| compound | space group | theory | width of the energy range where the principal components of Re ε differ in sign [eV] | interband ε_2 averaged over 800–2500 nm |
|---|---|---|---|---|
| ZrTi2O | Cmmm | r²SCAN | 0.00 | 29 |
| SrMgCu2Si2 | P-3m1 | r²SCAN | 0.00 | 16 |